Calculated properties

Zr3AgN (Pm-3m) was studied in r2SCAN meta-GGA, where its absorptive part of the interband relative permittivity at 0.5 eV equals 3.1, its absorptive part of the interband relative permittivity at 0.75 eV equals 23, its absorptive part of the interband relative permittivity at 1 eV equals 24, its absorptive part of the interband relative permittivity at 1.25 eV equals 22, its absorptive part of the interband relative permittivity at 1.5 eV equals 21 and its absorptive part of the interband relative permittivity at 2 eV equals 17.
Within r2SCAN meta-GGA, VNi₂PdPt (P2₁/m, no. 11) is found to have an absorptive part of the interband relative permittivity at 0.5 eV of 132, an absorptive part of the interband relative permittivity at 0.75 eV of 90, an absorptive part of the interband relative permittivity at 1 eV of 64, an absorptive part of the interband relative permittivity at 1.25 eV of 52, an absorptive part of the interband relative permittivity at 1.5 eV of 49 and an absorptive part of the interband relative permittivity at 2 eV of 40.